SnC (P21/m, No. 11), under 2.5 GPa pressure; PET-OMat-S (machine-learned potential); volume: 16 Å³/atom
anhydrous phase B (Mg14Si5O24), under biaxial strain of +2% in the (001) plane; hybrid DFT (HSE06); longest distance from Mg to its first shell of neighbours: 2.305 Å; strain normal to the (001) plane: -1.031 %
Sn5SiGe6 (P3m1, No. 156); PET-OMAD-S (machine-learned potential); volume: 27 Å³/atom
BaSrZn2Cl8 (I-4, No. 82); DFT (PBEsol); mean electron mass: 0.41 m_e
Cd3ZnS2Te2 (R3m), +0.5% biaxial strain in the (0001) plane; DFT (r2SCAN); volume: 29 Å³/atom
EuGe2-type BaSi2, -3% [1-100] uniaxial strain, lateral dimensions fixed; LAK; density of states within about 0.2 eV of the Fermi level: 0.256 states/eV per atom; mean Fermi velocity: 5.817 10⁵ m/s
CoIn6 (P4/mmm, No. 123), +2% [100] uniaxial strain, lateral dimensions fixed; HISS; density of states within about 0.2 eV of the Fermi level: 0.452 states/eV per atom; energy relative to the unstrained cell: 2.694 meV/atom; uniaxial stress, positive in tension: 1.933 GPa
LuSb2O4Cl (P4/mmm, No. 123); MACE-MPA-0 (machine-learned potential); volume: 15 Å³/atom
ZrPdPtTl (F-43m, No. 216); hybrid DFT (HSE06) (remark: doubtful: it includes the strain energy of another functional's geometry); energy of formation: -0.7 eV/atom
SrCu3Ge4O12 (Im-3, No. 204); DFT-LDA; net moment: 0.1 μB/atom
WOS (P4/nmm, No. 129); DFT (PBEsol); density of states within about 0.2 eV of the Fermi level: 0.451 states/eV per atom; elastic constant C11: 234.5 GPa; elastic constant C12: 188.8 GPa; elastic constant C13: 10.76 GPa; elastic constant C33: 34.40 GPa; elastic constant C44: -2.02 GPa
C2H7N3S2 (P-1); PBEsol+D3 (remark: doubtful); hole mass (harmonic mean over directions): 3.836 m_e